CdZn5S3Se3 (R3), neutral Zn vacancy (site 2 of 3), 24-atom cell | GGA-PBEsol (remark: doubtful) | net spin moment of the cell: 0.296 μB | largest spin moment on one atom: 0.061 μB
ordered GaP0.5As0.5 (Pm), Sn at the P position (site 1 of 4), 1 in 8 | r²SCAN (remark: doubtful) | net spin moment of the cell: 0.333 μB | largest spin moment on one atom: 0.056 μB
NiO (nickelous oxide) (R-3m), Sc at the Ni position, 1 in 14 | r²SCAN (remark: doubtful: the moment doesn't fit the electron count, so bands are partly filled on this k-mesh) | net spin moment of the cell: 1.987 μB | largest spin moment on one atom: 1.537 μB
ordered CuGa0.5Al0.5SSe (C2), Cl at the S position, 25% Cl | GGA-PBEsol (remark: doubtful: the moment doesn't fit the electron count, so bands are partly filled on this k-mesh) | net spin moment of the cell: 0.667 μB | largest spin moment on one atom: 0.148 μB
Cs2RbOCl (Cmcm), F at the O position, 1 in 6 | r2SCAN+D4 (remark: doubtful: the moment doesn't fit the electron count, so bands are partly filled on this k-mesh) | net spin moment of the cell: 0.747 μB | largest spin moment on one atom: 0.008 μB
Cs2ZrCl6 (caesium zirconium chloride) (Fm-3m), neutral Zr vacancy, 36-atom cell | optB88-vdW | net spin moment of the cell: 2 μB | largest spin moment on one atom: 0.495 μB
Li6PO5Br (F-43m), neutral P vacancy, 52-atom cell | TASK | net spin moment of the cell: 5 μB | largest spin moment on one atom: 1.083 μB
rhombohedral double perovskite Ba2BiTaO6, Te at the Bi position, 1 in 4 | r²SCAN | net spin moment of the cell: 1 μB | largest spin moment on one atom: 0.134 μB
LaH6P3O12 (P3), Si at the P position, 1 in 9 | GGA-PBEsol (remark: doubtful: the cell isn't fully relaxed) | net spin moment of the cell: 1 μB | largest spin moment on one atom: 0.256 μB
InN (F-43m), Li substituting for In, 1 in 27 | r²SCAN (remark: doubtful: the moment doesn't fit the electron count, so bands are partly filled on this k-mesh) | net spin moment of the cell: 1.875 μB | largest spin moment on one atom: 0.291 μB
ordered Cd0.6Zn0.4Se0.6Te0.4 (P1), In at the Zn position (next to 3 Se and 1 Te), 1 in 6 | r²SCAN (remark: doubtful: the moment doesn't fit the electron count, so bands are partly filled on this k-mesh) | net spin moment of the cell: 0.833 μB | largest spin moment on one atom: 0.190 μB
MnNiCl6 (P-31m), neutral Cl interstitial, 24-atom cell | rVV10 | net spin moment of the cell: 16 μB | largest spin moment on one atom: 3.475 μB
Sr2SnO4 (distrontium stannate) (P4_2/ncm), Gd at the Sr position, 1 in 8 | vdW-DF2 (remark: doubtful) | net spin moment of the cell: 6.763 μB | largest spin moment on one atom: 6.692 μB
U3Pd3Sb4 (I-43d), Si at the Sb position, 1 in 16 | GGA-PBEsol | net spin moment of the cell: 23 μB | largest spin moment on one atom: 1.921 μB
H3OBr (R3m), N substituting for O, 1 in 9 | r2SCAN+D3(BJ)-ATM | net spin moment of the cell: 1 μB
LiAc2FeO6 (Fm-3m), neutral Li-on-Fe antisite, 40-atom cell | GGA-PBEsol (remark: not the ground state) | net spin moment of the cell: 5 μB | largest spin moment on one atom: 2.207 μB
BaPbI, neutral Pb vacancy in a sheet, 24-atom cell | HSEsol (remark: doubtful) | net spin moment of the cell: 2 μB
Ni2GeO4 (Fd-3m), Ta substituting for Ge, 1 in 4 | GGA-PBEsol | net spin moment of the cell: 15 μB | largest spin moment on one atom: 1.508 μB
ZrSn3S8 (P3m1), In at the Sn position (site 1 of 3), 1 in 9 | TASK | net spin moment of the cell: 1 μB | largest spin moment on one atom: 0.105 μB
cubic double perovskite strontium aluminum niobate, Sn at the Nb position, 1 in 4 | GGA-PBEsol (remark: doubtful) | net spin moment of the cell: 0.290 μB | largest spin moment on one atom: 0.025 μB
stannite Cu2HgSnTe4, Mn at the Sn position, 1 in 4 | PBEsol+SOC (remark: doubtful: the moment doesn't fit the electron count, so bands are partly filled on this k-mesh) | net spin moment of the cell: 3.699 μB | largest spin moment on one atom: 3.925 μB | largest orbital moment on one atom, in size: 0.044 μB
ZrVSi2O7 (C2), neutral Cu interstitial defect, 33-atom cell | r²SCAN | net spin moment of the cell: 8 μB | largest spin moment on one atom: 2.581 μB
Rb2ZnAsH (P2_1/m), neutral Rb vacancy (17-fold site), 30-atom cell | r2SCAN+D4 | net spin moment of the cell: 1 μB | largest spin moment on one atom: 0.114 μB
zircon-type lanthanum orthovanadate, Pt at the vanadium position, 12.5% Pt | TM | net spin moment of the cell: 1.001 μB | largest spin moment on one atom: 0.442 μB
Lu2GeSiO7 (Cm), Ga at the Si position, 1 in 4 | r2SCAN+rVV10 | net spin moment of the cell: 1 μB | largest spin moment on one atom: 0.615 μB
LaAlGeO5 (C2/c), neutral Al vacancy, 48-atom cell | SCAN+rVV10 (remark: doubtful: the moment doesn't fit the electron count, so bands are partly filled on this k-mesh) | net spin moment of the cell: 2.056 μB | largest spin moment on one atom: 0.623 μB
IrAsTe (Pmn2_1), neutral As vacancy, 24-atom cell | rSCAN (remark: doubtful) | net spin moment of the cell: 0.073 μB | largest spin moment on one atom: 0.023 μB
LiLuC2O6 (R-3), Zn at the Li position, 1 in 4 | GGA-PBEsol (remark: doubtful) | net spin moment of the cell: 0.334 μB | largest spin moment on one atom: 0.012 μB
2H-niobium(IV) selenide, Ti at the Nb position, 1 in 8 | HSE | net spin moment of the cell: 5 μB | largest spin moment on one atom: 0.702 μB | spin polarisation near the Fermi level: -43.82 %
ordered In0.25Al0.75N (Cmmm), Cd at the In position, 1 in 4 | GGA-PBEsol (remark: doubtful) | net spin moment of the cell: 0.235 μB | largest spin moment on one atom: 0.025 μB
InCdTiCl6 (P312), neutral In interstitial, 27-atom cell | MGGAC | net spin moment of the cell: 4 μB | largest spin moment on one atom: 1.245 μB
Y3CuGeS7 (P6_3), As at the S position (site 3 of 3), 1 in 14 | MS1 | net spin moment of the cell: 1 μB | largest spin moment on one atom: 0.234 μB